DFT results

RPA+ on r²SCAN's orbitals run on titanium dioxide, vacancy-assisted diffusion of substitutional aluminum on titanium sites, rutile, 5- charge state (remark: The guest and the vacancy have formal charges of one sign, so they may repel, and be kept together only by the definition; this method missed its lab check) finished: migration barrier (in all three dimensions) = 1.82 eV
r2SCAN run on ordered In0.5Ga0.5As in P-4m2, No. 115, vanadium interstitial migration, ordered zinc-blende, 2+ charge state, unpaired electrons: 3 finished: migration barrier (within the (0 0 1) plane) = 1.04 eV, upper bound on the migration barrier (in all three dimensions) = 1.22 eV
r²SCAN+U on a learned potential's paths run on cobalt orthosilicate in Pnma, No. 62, cobalt diffusion via vacancies, ion charge: 2, path: the easiest finished: migration barrier = 0.72 eV
RPA+ on r²SCAN's orbitals run on germanium, carbon interstitial migration, diamond-cubic, neutral charge state, unpaired electrons: 2 finished: migration barrier (in all three dimensions) = 0.54 eV
HSE06 run on aluminum nitride in P63mc, No. 186, vacancy-assisted diffusion of substitutional oxygen on nitrogen sites, wurtzite, 2+ charge state (remark: The guest and the vacancy have formal charges of one sign, so they may repel, and be kept together only by the definition) finished: migration barrier (within the (0 0 1) plane) = 4.61 eV, top of the highest hop in which the guest moves = 4.42 eV
HSE06 run on silicon nitride, boron interstitial migration, β-phase, 1+ charge state (remark: this method missed its lab check) finished: migration barrier (along [0 0 1]) = 1.11 eV
r2SCAN run on Y3Al5O12 in Ia-3d, P migration by the interstitial mechanism, garnet, charge -1 (remark: In r2SCAN a form with the displaced host atom further from the guest, or the host further rearranged, lies up to 0.3 eV below the lowest compact form) finished: migration barrier (in all three dimensions) = 0.79 eV
HSE06 run on boron nitride in P63/mmc, No. 194, ruthenium interstitial migration, hexagonal, 1+ charge state, unpaired electrons: 1 (remark: If the spin changes on the way, to 3 unpaired electrons, the barrier in r2SCAN could be as low as 1.15 eV; If the spin changes on the way, to 3 unpaired electrons, the barrier in HSE06 could be as low as 1.23 eV) finished: migration barrier (within the (0 0 1) plane) = 1.55 eV
HSE06 on a learned potential's paths run on BaLa2O4 (barium lanthanum oxide) in Pnma, No. 62, barium diffusion via vacancies, ion charge: 2, path: the easiest finished: migration barrier = 0.60 eV
r2SCAN run on boron arsenide, helium interstitial migration, zinc-blende, neutral charge state (remark: this method missed its lab check) finished: migration barrier (in all three dimensions) = 1.27 eV
HSE06 run on hafnium oxide, magnesium interstitial migration, monoclinic, 2+ charge state (remark: this method missed its lab check) finished: migration barrier (within the (-1 0 2) plane) = 2.71 eV
RPA+ on r²SCAN's orbitals run on indium oxide, hydrogen interstitial migration, bixbyite, 1+ charge state (remark: this method missed its lab check) finished: migration barrier (in all three dimensions) = 0.89 eV
RPA+ on r²SCAN's orbitals run on ZnO, C migration by the interstitial mechanism, wurtzite, charge +2 (remark: this method missed its lab check) finished: migration barrier (within the (0 0 1) plane) = 1.00 eV
RPA+ on HSE06's orbitals run on gallium arsenide, hydrogen interstitial migration, zinc-blende, 1+ charge state finished: migration barrier (in all three dimensions) = 0.72 eV
r2SCAN run on zinc telluride, hydrogen interstitial migration, zinc-blende, 1- charge state (remark: this method missed its lab check) finished: migration barrier (in all three dimensions) = 1.05 eV
HSE06 run on yttrium oxyfluoride in R-3m, No. 166, hydrogen interstitial migration, rhombohedral, 1- charge state finished: migration barrier (in all three dimensions) = 1.34 eV